* rhombohedral Co₃FeZr₂ (R3̄m), Zr-site Na (Na_Zr), 25% Na doping: LAK density of states within about 0.4 eV of the Fermi level 0.692 states/eV per atom, spin polarisation near the Fermi level -23.71 %, net spin moment of the cell 10.95 μB, largest spin moment on one atom 2.766 μB
* D024 Pd₃Hf (P6₃/mmc): r2SCAN density of states within about 0.4 eV of the Fermi level 0.147 states/eV per atom